Computed values

Formula  Space group  Case  Theory  Remark  Result
orthorhombic RbKAlF5 (rubidium potassium aluminum fluoride)  No. 47  sheared by +4.5% between the [010] and [100] axes  DFT-PBEsol  -  static dielectric constant 6.0
hexagonal SrNi2Ge (strontium nickel germanide)  No. 194  -  DFT (LDA)  -  volume 18.1 Å³/atom
tetragonal HfCu4ZnAl2 intermetallic  No. 123  -  DFT-HSE06  -  density of states within about 0.2 eV of the Fermi level 0.243 states/eV per atom
orthorhombic YSO  No. 64  -  SevenNet-l3i5 (machine-learned potential)  without LO-TO splitting  highest zone-center phonon 522 cm-1